Calculated properties

Task: estimate the PBEsol result for cadmium mercury sulfide (CdHgS2) [P3m1] (biaxial ε∥ = +1.6%, (10-10) plane).
Answer: minimum optical phonon frequency ω_min at the Γ point (imaginary modes negative) 33.28 cm⁻¹

Q: What does PBE give for GeSi4C5 [Imm2]?
A: The cell volume per atom is 10.9 Å³/atom.